Calculated properties

Q: What does PBEsol on HSE06 geometries give for B on Si's site next to C on Si's site in beta-Si3N4 [P63/m] (charge +1, spin 1, about Cs symmetry, nucleus: Si with 4 N at 1.70 to 1.81 Å, 1.81 Å from the atom with the most spin) (remark: the isotropic part lacks core polarization)?
A: The isotropic HFCC of ²⁹Si is 17.2 MHz and the b(²⁹Si) (A∥ = a + 2b) is 0.63 MHz.

Task: estimate the DFT-HSE06 result for the P_Si–V_C pair in 4H-silicon carbide (4H polytype, charge +2, spin 1/2, on the quasi-cubic site of C and the quasi-cubic site of Si, about C3v symmetry, nucleus: Si with 4 C at 1.87 to 1.93 Å, 3.05 Å from the atom with the most spin, mean of 3 alike) (remark: the isotropic part lacks core polarization).
Answer: isotropic HFCC of ²⁹Si -23.5 MHz and b(²⁹Si) (A∥ = a + 2b) -3.77 MHz

Q: What does PBEsol on HSE06 geometries give for a Tc_i center in silicon (charge -1, spin 1, about Td symmetry, nucleus: Si with 4 Si at 2.31 to 2.38 Å and 1 Tc at 2.46 Å, 2.46 Å from the atom with the most spin, mean of 4 alike) (remark: sensitive to the k-mesh; the isotropic part lacks core polarization)?
A: The isotropic HFCC of ²⁹Si is -4.81 MHz and the b(²⁹Si) (A∥ = a + 2b) is 3.62 MHz.

Q: What does PBEsol on HSE06 geometries give for the F_O–V_O pair in quartz (silica) [P3221, #154] (charge 0, spin 1/2, about C1 symmetry, nucleus: Si with 2 O at 1.65 Å and 1 Si at 2.40 Å, part of the defect and with the most spin) (remark: the isotropic part lacks core polarization)?
A: The isotropic HFCC of ²⁹Si is -570 MHz and the b(²⁹Si) (A∥ = a + 2b) is -64.0 MHz.